First-principles data

| Formula | Case | Method | Remark | Result |
|---|---|---|---|---|
| Co(tmeda)Cl2 adsorbed on Si-terminated CoSi2(111) | tmeda: tetramethylethylenediamine | rev-vdW-DF2 | some starts fell apart, so it may be short-lived | shortest bond from adsorbate N to surface Si 2.21 Å |
| SiH3N(CH3)2 adsorbed on Ni/Si-terminated NiSi(111) precovered with 0.6 iPr-dad per nm² | 1.54 nm² cell, iPr-dad: 1,4-diisopropyl-1,4-diazabutadiene | rev-vdW-DF2 | an adsorbed state may be short-lived | shortest bond from adsorbate N to surface Si 1.89 Å; shortest bond from adsorbate Si to surface Si 2.40 Å; shortest bond from adsorbate Si to surface Ni 2.50 Å; shortest bond from adsorbate H to surface Ni 1.58 Å; C-N bond length within the adsorbate 1.48 Å; N-Si bond length within the adsorbate 2.18 Å |